[GGA-PBEsol] Mg2LaZnP3 in P63/mmc: directional harmonic mean hole mass ⟨1/mh*⟩⁻¹ = 0.252 mₑ, shear modulus (VRH average) = 35.58 GPa, polycrystalline Young's modulus (Hill) = 90.85 GPa, second-order elastic constant C11 = 135.1 GPa, second-order elastic constant C12 = 42.04 GPa